{"compound": "Fm-3m Pt(100) on Pm-3m MgAu(110), fit 3", "method": "r²SCAN+rVV10", "work of separation [J/m²]": 3.80, "shortest distance across [Å]": 2.61, "contact potential [eV]": 1.68}
{"compound": "rhombohedral AlF3(01-12)/β-TeO3(01-12)", "method": "r²SCAN+rVV10", "work of separation [J/m²]": 2.42, "shortest distance across [Å]": 1.82, "interface dipole [eV]": 0.700}
{"compound": "LaScO3(100) (orthorhombic perovskite type)–Fe(110) interface", "method": "r²SCAN+rVV10", "remark": "this method failed a lab check: a work of adhesion's change between two substrates", "work of separation [J/m²]": 1.80, "work of adhesion (at most twice the metal's surface energy) [J/m²]": 1.80, "contact angle [degrees]": 111}
{"compound": "tetragonal ZnF2(101)/tetragonal SnO2(101), fit 3", "method": "r²SCAN+rVV10", "work of separation [J/m²]": 2.58, "shortest distance across [Å]": 1.96, "interface dipole [eV]": -0.203}